Calculated properties

a-Ta0.78Hf0.13Ti0.09Ox was studied in r2SCAN+rVV10 (remark: a learned potential made the glass), where its density equals 7.466 g/cm³, its Young's modulus equals 93.0 GPa, its mean coordination of the cations equals 5.76, its mean bond length equals 1.977 Å and its formation energy equals -3.12 eV/atom.
a-S0.46Te0.3Ge0.24 was studied in r2SCAN+rVV10 (remark: a learned potential made the glass), where its density equals 3.793 g/cm³, its Young's modulus equals 15.7 GPa, its mean coordination equals 2.50, its mean bond length equals 2.374 Å and its formation energy equals -0.156 eV/atom.
Within DFT-r2SCAN, amorphous silicon-carbon (71 at.% Si and 29 at.% C, density 2.454 g/cm³) (remark: a learned potential made the glass) is found to have a static dielectric constant of 18.4.
amorphous aluminum barium silicon oxynitride (Al0.62Ba0.2Si0.18O0.841N0.433) was studied in DFT-r2SCAN (remark: a learned potential made the glass), where its static dielectric constant equals 10.2.
Within r2SCAN with HSE06's shift, a-Hf0.56Zr0.39Al0.05O1.97 (remark: a learned potential made the glass) is found to have a theoretical Tauc gap of 5.27 eV and a refractive index at 633 nm of 2.115.
Within r2SCAN with HSE06's shift, a-Hf0.48Ba0.4Ti0.12O1.6 (remark: a learned potential made the glass) is found to have a theoretical Tauc gap of 4.74 eV and a refractive index at 633 nm of 1.951.
a-Se0.4Ge0.39Te0.21 was studied in DFT-r2SCAN (remark: a learned potential made the glass), where its static dielectric constant equals 14.9.
amorphous silicon barium yttrium oxynitride (Si0.7Ba0.2Y0.1O1.361N0.259) was studied in r2SCAN+rVV10 (remark: a learned potential made the glass), where its density equals 3.562 g/cm³, its Young's modulus equals 77.7 GPa, its mean coordination of the cations equals 4.95, its mean bond length equals 2.107 Å and its formation energy equals -2.83 eV/atom.
Within r2SCAN with HSE06's shift, a-Se0.78S0.12Ag0.05Sn0.05 (remark: a learned potential made the glass; this method failed a lab check: Tauc gap, between like materials) is found to have a theoretical Tauc gap of 0.983 eV.
a-Si0.57Al0.24Zr0.19O1.88 was studied in r2SCAN with HSE06's shift (remark: a learned potential made the glass), where its theoretical Tauc gap equals 5.78 eV and its refractive index at 633 nm equals 1.625.
Within r2SCAN+D3, amorphous As20Ge7Se58.4S14.6 (remark: a learned potential made the glass) is found to have a formation energy of -0.0418 eV/atom.
amorphous Sn37Zn34Ga29 oxide was studied in DFT-r2SCAN (remark: a learned potential made the glass), where its static dielectric constant equals 15.0.